In3Al2Sb5 (I-4m2), (100) surface, 6.8 Å film by DFT-HSE06 -> theoretical band gap 0.53 eV
TaCu$_{5}$, (101)-oriented slab, about 10 Å thick ({301} on the underlying tetragonal axes), with Pt for the outermost Cu by DFT-HSE06 -> theoretical band gap 0.00 eV
Sr2ZnNBi (P21/m), (010) surface, 8.4 Å film by DFT-HSE06 -> theoretical band gap 1.10 eV
AmOCl (P4/nmm), (101) surface plane, 13.6 Å film by PBEsol+U -> theoretical band gap 1.12 eV
Ru$_{3}$CuAl$_{8}$ (Immm), (010) surface plane, 12.5 Å film by HISS -> theoretical band gap 0.00 eV
Cs$_{2}$TaBr$_{6}$ (P$\bar{3}$m1) by DFT-HSE06 -> theoretical band gap 0.00 eV
InAu$_{2}$Sb (R$\bar{3}$m), (11$\bar{2}$0) surface plane, 10.4 Å film by PBEsol+D3 -> theoretical band gap 0.00 eV
Y$_{2}$PdAs$_{2}$ (P6$_{3}$mc), (10$\bar{1}$0) surface plane, 11.0 Å film by DFT-HSE06 -> theoretical band gap 0.00 eV
BaRhCu$_{2}$, (11$\bar{2}$0)-oriented slab, about 8 Å thick (on the ordered crystal's own axes), with Ni for the outermost Cu by DFT-PBEsol -> theoretical band gap 0.00 eV
MoVS4 (C2/m), sheet, 1 layer by r2SCAN+D3(BJ) -> theoretical band gap 0.00 eV
La$_{5}$Tl$_{3}$ (I4/mcm) by DFT-PBEsol -> theoretical band gap 0.00 eV
Ag$_{3}$PdAu$_{2}$Sn$_{8}$ (Pm) by DFT-HSE06 -> theoretical band gap 0.00 eV